FeRh6Ga5 in Cmmm, no. 65 / r²SCAN / nearest-neighbour Rh–Ga distance: 2.57 angstrom / nearest-neighbour Fe–Rh distance: 2.60 angstrom
Fe2Pd8Ag in C2/m / r²SCAN / worst-axis resistivity scaling figure of merit ρ0 × λ: 18.5 ×10⁻¹⁶ Ω m² / spin polarization P of the electric current: 62 %
C20H16 in P-1, no. 2 / r2SCAN+rVV10 / C 2p orbital occupancy per atom: 3.1 / normalized first moment of the occupied C 2p projected density of states about the VBM: -4.97 eV / H 1s orbital occupancy per atom: 0.7 / normalized first moment of the occupied H 1s projected density of states about the VBM: -5.68 eV
RbNiAsCl6 in P312, no. 149 / r2SCAN+U+rVV10 shifted to the HSE06 gap / refractive index in the long-wavelength limit: 1.90 / high-frequency dielectric constant: 3.61 / n at 589 nm: 1.96 / long-wavelength birefringence: 0.046 / Δn(589 nm): 0.055 / Abbe's number: 20